Simulation summary

At the TASK level, a Si vacancy with added 3 H near the interface of amorphous SiO2 on amorphous InGaZnO4 (1.8 Å into the amorphous SiO2 from interface 1) (remark: one site in one model; includes a wider rearrangement of the stack; the same calculation in HSE06 missed its lab check) shows a transition level above valence band of amorphous InGaZnO4 (+3/+1) of 0.57 eV.
At the HISS level, an O vacancy with added NH near the interface of amorphous Al2O3 on amorphous InGaZnO4 (1.5 Å into the amorphous InGaZnO4 from interface 1) (remark: one site in one model; a metastable level in HSE06; the glass itself may hold the carrier; the passivant doesn't stay bonded at the defect; includes a wider rearrangement of the stack; an unsure charge correction; the same calculation in HSE06 missed its lab check) shows a transition level above valence band of amorphous InGaZnO4 (+5/+4) of 3.06 eV.
According to r2SCAN meta-GGA, O vacancy with added S near the amorphous HfO2/amorphous InGaZnO4 interface (within non-crystalline HfO2, 5.7 Å from interface no. 1) (remark: one site in one model; one charge is only metastable; the passivant doesn't stay bonded at the defect; includes a wider rearrangement of the stack; its depth differs with its charge; the same calculation in HSE06 missed its lab check) has a transition level above valence band of amorphous InGaZnO4 (+4/+3) of 3.19 eV.